First-principles data

[DFT-r2SCAN] tetragonal BaLaSbTe in P4/mmm, tetragonal: enthalpy of formation = -1.72 eV atom⁻¹
[DFT-r2SCAN] tetragonal MgSiN2 in P-4m2, tetragonal: enthalpy of formation = -1.20 eV atom⁻¹
[DFT-r2SCAN] trigonal NaSc2O3 in P-3m1, trigonal: enthalpy of formation = -3.09 eV atom⁻¹
[vdW-DF3-opt2] orthorhombic Tl2PdSe2 in Cmc21, orthorhombic: enthalpy of formation = -0.33 eV atom⁻¹